First-principles data

TiCl4 adsorbed on a free monolayer of MoS2, with one top S in 16 missing, coverage 0.72 per nm², intact | HSE06-D3//r²SCAN+rVV10 (remark: not checked against measurements) | adsorption energy E_ads (negative = exothermic) -0.79 eV
Ir(211): cyclo[CH(O)CH2CH2CHCHCH2CH2CH]* → cyclo[CCH2CH2CHCH(O)CH2CH2CH]* + H* | harmonic transition-state theory on optB88-vdW//rev-vdW-DF2 (remark: the same calculation in rev-vdW-DF2 missed its lab check on barriers) | log10 of the forward rate constant in s⁻¹ at 200 °C 12.1 | log10 of the forward rate constant in s⁻¹ at 300 °C 12.3 | log10 of the forward rate constant in s⁻¹ at 400 °C 12.5 | log10(k_rev/s⁻¹) at 300 °C, per site at unit coverages 6.1
Pca2_1 HfO2:(La,Ce) with 12.5% La and 6.25% Ce on the cation sublattice and 3.12% charge-compensating V_O on the O sublattice, unstressed, one Hf26La4Ce2O62 special quasi-random structure, single-domain, long axis labelled 1, positive 3 along the polarization relative to the fluorite parent phase | r²SCAN+rVV10 (remark: not checked against measurements; the polar phase is strongly distorted) | e33 -0.71 C m⁻² | e31 -0.80 C m⁻² | e32 -0.75 C m⁻² | e15 0.12 C m⁻² | e24 0.49 C m⁻²
indium zinc oxide (amorphous, 1 In per 1 Zn), O atom (neighbours In at 2.11 Å (which has 5 O), In at 2.30 Å (6 O), In at 2.31 Å (6 O), Zn at 2.45 Å (5 O)), defect-free quenched configuration #2, spectral broadening 1 eV, measured ZnO peak used as the energy calibration standard | r²SCAN with a full core hole (remark: such values missed their lab check; a learned potential made the glass) | E_onset (O K-edge, σ = 0.25 Mb) 530.75 eV | center of gravity of the O K-edge absorption from 528 to 548 eV 537.58 eV | O K-edge NEXAFS peak position (1st of 2) 533.2 eV | O K-edge absorption peak energy (2nd of 2 peaks) 537.3 eV